Calculations on Ag2 Ba1 Se2 in I4/mmm, No. 139 with HSE06 hybrid DFT yield an average volume per atom of 25.2 Å³ per atom.
With DFT (PBEsol), we obtain for Zn2HfO4 in C2/m (-0.5% biaxial strain in the (010) plane) an average volume per atom of 12.6 Å³ per atom.